crystal  space group  system  functional  energy relative to the unstrained cell [meV/atom]  uniaxial stress, positive in tension [GPa]
Hg5SSeTe3  R3m  -2% uniaxial strain along [0001]  r2SCAN  2.130  -1.040